Simulation summary

[DFT-r2SCAN] a-Al₀.₈Si₀.₂O₀.₃₆N₀.₈₃/GaN (remark: a learned potential made the glass): mass density of the insulator = 3.029 g/cc, relative permittivity of the insulating film at optical frequencies = 3.804
[r2SCAN with HSE06 band edges] BiScO₃ (bismuth scandate) (R3c, rhombohedral), Fe atom occupying a Sc lattice site (FeSc) (remark: further charges may be stable): ZPL of the conduction-band-to-defect transition (initial charge state +2) = 3.05 eV, Franck–Condon relaxation energy on electron trapping by the +2 charge state = 1.06 eV, mean phonon energy of the q → q − 1 electron-capture transition with q = +2 = 64 meV, Eem (radiative e⁻ capture, initial charge +2) = 1.99 eV, PL FWHM (300 K, electron capture, initial charge +2) = 0.67 eV
[DFT-r2SCAN] GaMn₄Ti₃ (P4/mmm, tetragonal): E_hull = 59 meV per atom
[r2SCAN+rVV10] P63/mmc CuS(0001) on P63/mmc Nb4AlC3(0001): work of separation W_sep = 3.07 J m⁻², closest atomic contact across the interface = 2.49 Å, Φ(CuS) − Φ(Nb₄AlC₃) = 0.43 eV
[GW (G0W0@r2SCAN)] ordered Mg₀.₂₅Cd₀.₇₅O (P4̄3m, cubic): calculated direct gap Eg^dir = 2.08 eV
[DFT-HSE06] Bi₄Au₃La₃ (I4̄3d, cubic), native Bi interstitial (Biᵢ): charge-state transition level (3+/2+) referenced to the VBM = 0.25 eV, charge-state transition level (3+/2+) under the CBM = 0.52 eV, charge-state transition level (2+/+) referenced to the VBM = 0.38 eV, charge-state transition level (2+/+) under the CBM = 0.39 eV
[r2SCAN with HSE06 band edges] K2UO4 (I4/mmm), Co on U's site, in the growth that favours it most: formation energy at the VBM for charge state +2 = 1.09 eV, formation energy at the VBM for charge state +1 = 1.88 eV, formation energy at the VBM for charge state 0 = 3.25 eV, formation energy at the VBM for charge state -1 = 4.41 eV, formation energy at the VBM for charge state -2 = 6.06 eV, formation energy at the VBM for charge state -3 = 8.92 eV
[r2SCAN with HSE06 band edges] GaAlO3 (Pna21), Mg on Ga's site, site 4a at 0.18 0.84 0.19, in the growth that favours it most (remark: further charges may be stable): midgap formation energy = 0.46 eV
[DD-RSH-CAM] Ba₅Sb₄ (Cmce, orthorhombic), Ge atom occupying a Sb lattice site (GeSb), site 8f at 0 0.11 0.61 (remark: further charges may be stable): charge-state transition level (0/−) referenced to the VBM = 0.16 eV, charge-state transition level (0/−) under the CBM = 0.63 eV
[DFT-HSE06] film of tetragonal MgSiAs₂(001) on tetragonal InGaP₂(001) [zincblende (100)], fit 3 (remark: not checked against measurements): valence band discontinuity ΔEv (positive if higher in MgSiAs₂) = 0.11 eV, conduction band discontinuity ΔEc (positive if higher in MgSiAs₂) = 0.06 eV
[DFT-r2SCAN] Ir₂Rh₃Ni₃ (C2/m, monoclinic), Ir-193 Moessbauer spectrometry: Ir Mössbauer ΔEQ = 0.94 mm/s, main component Vzz of the EFG tensor at Ir = 5.32 ×10²¹ V/m², asymmetry parameter of the electric field gradient at Ir = 0.99
[r2SCAN+rVV10 with HSE06 band edges] film of orthorhombic Bi₂SiO₅(100) on tetragonal Sr₂TiO₄(001) (remark: this method missed its lab check): valence band discontinuity ΔEv (positive if higher in Bi₂SiO₅) = -0.10 eV, conduction band discontinuity ΔEc (positive if higher in Bi₂SiO₅) = 0.01 eV
[DFT-r2SCAN] Co₄Si (I4/m, tetragonal): Curie temperature (Tc) = 970 K, mean-field transition temperature TMF = 1350 K, TCW = 1350 K, total magnon bandwidth W_mag = 667 meV, Dsw = 391 meV Å², Aex = 19 pJ/m
[r2SCAN with HSE06 band edges] RbSn2(PO4)3 (R-3), interstitial Sn (remark: further charges may be stable): zero-phonon transition energy for hole capture by the q = 0 defect = 3.15 eV, dFC (hole capture, initial charge state 0) = 1.11 eV, mean phonon energy ħω for hole capture at q = 0 = 68 meV, classical barrier for nonradiative hole capture in charge state 0 = 0.93 eV, free-to-bound emission peak (radiative hole capture, initial q = 0) = 2.04 eV, luminescence band width at room temperature for capture of a hole by the defect with charge 0 = 0.70 eV
[DFT-r2SCAN] Mg2Ir3Ge (R-3m): stiffness coefficient c11 = 299 GPa, stiffness coefficient c12 = 143 GPa, stiffness coefficient c13 = 116 GPa, stiffness coefficient c33 = 310 GPa, stiffness coefficient c44 = 58.4 GPa, stiffness coefficient c14 = 23.1 GPa
[DFT-r2SCAN] KFeIrP2 (I-4m2): main component Vzz of the EFG tensor at Fe = 0.55 ×10²¹ V/m², asymmetry parameter of the electric field gradient at Fe = 0.27